Compound & System & Functional & Remark & Result \\
\hline
gaseous AsOCl & name: chlorooxoarsenic & ωB97M-V//ωB97X-D3(BJ) & not checked against measurements & vertical ionization energy 10.94 eV; adiabatic ionization energy 10.66 eV; vertical electron affinity 1.40 eV; adiabatic electron affinity 1.71 eV; anion vertical detachment energy 1.95 eV \\
a-InGaZnO4 & O atom (bonded to 2 In, 1 Ga and 1 Zn; 3.11 Å from the defect) at an O vacancy holding one H (charge -1; as H on metal; the missing O was bonded to 1 In and 3 Ga; nearest metals Ga at 2.0 Å, Ga at 2.2 Å, Ga at 2.5 Å, In at 2.5 Å and In at 2.9 Å) & LAK on r2SCAN geometries & such values missed their lab check; a learned potential made the glass; metals trap two of the electrons, and in HSE06 such forms are almost never as stable as charge +1 & quadrupole coupling C_Q of ¹⁷O 3.00 MHz \\